Simulation summary

r2SCAN meta-GGA run on Ba17Hf18N36 in P4mm (remark: the magnetic order is undecided) finished: max. atomic moment = 0.16 Bohr magnetons, μ0M = 0.01 T, absolute DOS spin polarization at EF = 31 %, lowest energy among non-FM spin configurations, referenced to FM = 3 meV per magnetic atom
r2SCAN+U run on NdCuO3 in R-3c, #167 (remark: 4f moments left out) finished: max. atomic moment = 0.81 Bohr magnetons, μ0M = 0.00 T, lowest energy among non-FM spin configurations, referenced to FM = -202 meV per magnetic atom
r2SCAN meta-GGA run on Mn3Fe3Si2 in R3m, #160 (remark: the magnetic order is undecided) finished: max. atomic moment = 3.01 Bohr magnetons, μ0M = 0.00 T, absolute DOS spin polarization at EF = 0.00 %, lowest energy among non-FM spin configurations, referenced to FM = -2 meV per magnetic atom
r2SCAN meta-GGA run on La3O in R-3c, #167 finished: max. atomic moment = 0.12 Bohr magnetons, μ0M = 0.00 T, absolute DOS spin polarization at EF = 0.00 %